Computed values

crystal & system & method & remark & defect-induced Bader electron gain of the bottom electrode's own atoms & ΔNe (Bader, defect to top electrode's own atoms) & AIM charge of the moved O [e] & distance the moved O sits past the electrode's first metal plane [angstrom] \\
\hline
shorted FeCAP made of (001)-oriented Pca21 Hf0.5Zr0.5O2 and (111)-oriented, titanium-terminated TiC electrodes & 8 cation planes thick, ordered alloy, rock-salt TiC strained to fit the film, abrupt single-domain model, polarization counted from cubic fluorite, polarized from bottom to top, with one O moved from the film's outermost layer into the electrode at the top interface, one per 79 Å², neutral cell & r2SCAN+rVV10 & not checked against measurements; an electrode reconstructed; the defect may be spread over several sites; the film became distorted at an interface & 0.08 & -0.34 & -1.42 & 1.11 \\